Simulation summary

Crystal; Space group; Case; Theory; Remark; Result
Ga2Al5N7; C2/m; (100) surface, 9.1 Å film; r2SCAN+D3(BJ)+SOC; doubtful: the cells may differ in a second way, such as a distortion that only some of them made, so their differences needn't come from the stated change; ionisation energy 5.08 eV
EuMoO4Cl; C2/m; neutral O vacancy (site 3 of 3), 28-atom cell; HSE06; -; "computed energy gap between occupied and unoccupied states 0.143 eV; net spin magnetic moment per cell 26 μB; largest local magnetic moment (spin contribution) 6.458 μB"
Sc4As3S; Cmmm; neutral S-on-As antisite (site 1 of 2), 32-atom cell; r2SCAN; -; mean density of states in a window of roughly ±0.4 eV centred on EF 0.294 states/eV per atom
CaYS2; -; (110)-oriented film, ~11 Å slab cut parallel to {100} of the cubic parent structure, with Ba occupying the outermost Ca sites; PBEsol; -; "average nearest-neighbor distance 2.735 Å; out-of-plane distance between the outermost atoms 10.36 Å; dNN between a substituted site and the rest of the film 2.940 Å"
Sc4As2SeS; P2/m; neutral As vacancy (site 1 of 2), 32-atom cell, from the pure elements; PBEsol; -; energy of formation 3.25 eV
Mg2TaN3; C2/m; -; PET-MAD-S 1.6 (machine-learned potential); -; B0 189 GPa
Sn3Se4; R-3m; 2D sheet, 1-layer; HSE06; doubtful; work function φ 5.19 eV
Y2Co2Ga; C2/c; -; r2SCAN; -; mean bond length at the Ga site for 4-fold coordination 2.553 Å
CuMn2Se4; Fd-3m; neutral Se-on-Cu antisite, 28-atom cell; GAM; -; "mean density of states in a window of roughly ±0.4 eV centred on EF 0.384 states/eV per atom; spin polarization near EF 81.33 %; net spin magnetic moment per cell 29 μB; largest local magnetic moment (spin contribution) 3.941 μB"
Mn2CoGa; F-43m; Ni_Ga center, site fraction 1/8; r2SCAN; -; "lattice parameter along the a axis 5.892 Å; avg. dopant–NN distance (8 neighbors) 2.494 Å; volumetric strain based on volume per atom -0.006 %"
Mn13Si3; Pm-3m; Fe_Mn center (site 2 of 4), site fraction 1/26; r2SCAN+rVV10; doubtful: the run may have ended in a false, metastable or unconverged electronic or spin state; substitution energy -0.53 eV
CaNi2Cu4; I4/mmm; -; AM05; -; mean density of states in a window of roughly ±0.4 eV centred on EF 0.664 states/eV per atom
CoS2; Pa-3; neutral V_S center, Co-rich environment, 24 atoms per supercell; PBEsol; -; energy of formation 0.73 eV
WRh3; P6_3/mmc; -; PET-OMAD-S (machine-learned potential); -; formation enthalpy -0.31 eV per atom
Ca2Ru3CoB4; P-4m2; C_B center (next to 4 Ru), site fraction 1/16; PBEsol; -; mean density of states in a window of roughly ±0.4 eV centred on EF 0.481 states/eV per atom
La2ScFeO6; P-1; neutral O_i center, supercell size: 30 atoms; HSE06; "not the ground state; doubtful"; computed maximum gap around the Fermi energy 3.344 eV
MoPd4; I4/m; neutral Pd_Mo center, Pd-rich environment, 30 atoms per supercell; PET-OMAD-S (machine-learned potential); -; energy of formation -0.19 eV
MnCo2Pt5; Fmm2; -; MACE-MPA-0 (machine-learned potential); -; B0 212 GPa
SrZn2In(11-20) slab; R3m; 4.4 Å slab; r2SCAN+SOC; -; surface energy σ 0.75 J/m^2
RbLiGeF6(11-20) slab; P312; 5.2 Å slab; r2SCAN; -; surface energy σ 0.30 J/m^2
YFeF6; C2/m; (100) surface, 13.1 Å film; HISS; -; electron affinity χ 6.94 eV
Pd4Al(001) slab; P2_13; 13.2 Å slab; LDA; doubtful: it includes the strain energy of another functional's geometry; surface energy σ 2.11 J/m^2
perovskite NaCoF3(100) slab; -; 11.2 Å slab; r2SCAN; not the ground state; largest local magnetic moment (spin contribution) 2.696 μB
Mg4Al2Ta2SeN7; P1; dopants far apart; r2SCAN+D3(BJ)-ATM; doubtful: it includes the strain energy of another functional's geometry; pair interaction energy (negative = attractive) -0.774 eV